First-principles data

an optimally tuned hybrid (PBE-based) predicts that LaCuOSe (space group P4/nmm) has a tuned share of exact exchange at short range of 28.5 % and a spread of the Wannier function that it's tuned on of 2.72 Å².